First-principles data

compound & symmetry & method & V/N [Å^3/atom] \\
\hline
Hf3SiO8 & Immm, #71 & LAK & 11.4 \\